Computed values

Calculations on ScTi3N4(2 0 1) surface (space group Cmmm) with RPBE yield an adsorption energy of N by RPBE of 1.25 eV.